Compound	Symmetry	System	Method	Remark	Result
LiBi3O4At2(110) slab	#38	5.9 Å film	PET-MAD-S 1.6+D3(BJ) (machine-learned potential)	-	surface energy 0.64 J/m²
InAl3As2Sb2(11-20) slab	#156	4.2 Å film	MS-B86bl	doubtful: it includes the strain energy of another functional's geometry	surface energy 0.38 J/m²
Ca2Ru2BC	#99	-	PET-MAD-S 1.6 (machine-learned potential)	-	volume 19.7 Å³ per atom
LaFeCN(100) slab	#129	5.4 Å film	BLYP	-	net moment 0.43 μB per atom
cristobalite SiO2	#92	-	LAK	-	median energy of the optical transitions 14.35 eV
Nb2Mn3Ir	#194	neutral manganese vacancy, 36-atom cell, from the pure elements	r²SCAN	doubtful: the cells may be in different spin or electronic states, so their differences needn't come from the stated change	defect formation energy -0.95 eV
V2CS(11-20) slab	#166	4.6 Å film	HSE	-	work function 4.19 eV
BaPdZn2	R3m	-	GGA-PBEsol	without LO-TO splitting	top optical phonon 202 cm⁻¹
Mg4NiO5(100) slab	#12	4.3 Å film	r²SCAN	-	mean distance to the nearest neighbour 1.903 Å; distance between the film's outermost nuclei 3.023 Å; shortest distance between two atoms 1.888 Å
CaYAgCu	#216	neutral silver on the calcium site, 32-atom cell	HSE	-	density of states within about 0.4 eV of the Fermi level 0.614 states/eV per atom
Zr2ZnAl	I4/mmm	-	r²SCAN	-	density of states within about 0.4 eV of the Fermi level 0.693 states/eV per atom
La3Pt3Ge(010) slab	#2	10.9 Å film	HISS	-	work function 2.63 eV
W4Co8Ni3Pt	I4/mmm	-	r²SCAN	-	volume 11.7 Å³ per atom
Zr3NbC2N2	#166	neutral zirconium on the niobium site, 32-atom cell	GGA-PBEsol	-	density of states within about 0.4 eV of the Fermi level 0.303 states/eV per atom
NaLa2NbO6	#146	neutral lanthanum vacancy (site 2 of 2), 30-atom cell	HSE	-	computed widest gap near the Fermi level 2.262 eV; computed gap between filled and empty levels 1.610 eV; net spin moment of the cell 3 μB; largest spin moment on one atom 0.820 μB
TaVGe(010) slab	#62	3.4 Å film	HSE	-	work function 3.98 eV
ScAu5(10-10) slab	#189	4.3 Å film	GGA-PBEsol	-	surface energy 1.30 J/m²
Sr2PtIn6(10-10) slab	#164	11.2 Å film	SCAN+rVV10	doubtful: it includes the strain energy of another functional's geometry	surface energy 0.63 J/m²
Mo2V2S7Se	P1	Bi substituting for Mo (next to 5 S and 1 Se), 1 in 4	r²SCAN	-	density of states within about 0.4 eV of the Fermi level 0.455 states/eV per atom
TiAuAl	P-6m2	(11-20) surface, 10.9 Å film	r2SCAN+SOC	-	density of states within about 0.2 eV of the Fermi level 0.957 states/eV per atom
MnCo2Al	#123	-	GGA-PBEsol	-	density of states within about 0.4 eV of the Fermi level 0.617 states/eV per atom; spin polarisation near the Fermi level 61.29 %; largest spin moment on one atom 2.691 μB
PbClBr	#62	-	HISS	-	computed smallest direct gap 4.895 eV
Ca2AuGe2	C2/m	(010) surface, 8.9 Å film	r²SCAN	-	density of states within about 0.2 eV of the Fermi level 0.361 states/eV per atom
Sc3ZrN4	#65	-	BEEF-vdW	-	density of states within about 0.4 eV of the Fermi level 0.165 states/eV per atom
AgCu9	#123	-	HSE	doubtful: it includes the strain energy of another functional's geometry	energy of formation 0.04 eV per atom
La2Al2Se	#166	-	SevenNet-0 (machine-learned potential)	-	shear modulus (Hill average) 25.92 GPa; Young's modulus (Hill average) 69.18 GPa; elastic constant C11 103.2 GPa; elastic constant C12 54.19 GPa; elastic constant C13 54.64 GPa; elastic constant C33 93.78 GPa
CuAg2TaSSe3	#8	-	mBJ	-	mean electron mass 1.38 electron masses
MgCd2Hg2S5	#44	-	r²SCAN	-	computed smallest direct gap 0.968 eV
TaTi2Nb3Pt2	#5	-	vdW-DF-C09	doubtful: it includes the strain energy of another functional's geometry	energy of mixing from Ta3Nb3Pt2 and Ti3Nb3Pt2 in the R32 structure -10.13 meV/atom
SrRu2SiP(100) slab	#107	8.2 Å film	HSEsol	doubtful: it includes the strain energy of another functional's geometry	surface energy 2.00 J/m²
AgCuCdSiS4	#82	gold substituting for cadmium, 1 in 4	r²SCAN	-	substitution energy 1.94 eV
Sc2CrSbO8	#65	neutral antimony on the scandium site, 24-atom cell	HSE	doubtful	computed widest gap near the Fermi level 2.110 eV